formula, symmetry, system, method, result
NiNb3, "Pm-3n, #223", "cobalt at the nickel position, 1 in 8", HSE06 hybrid DFT, substitution energy 0.6 eV
In2SbSe, C2/m, -, HSE12s+SOC, volume 26 Å³ per atom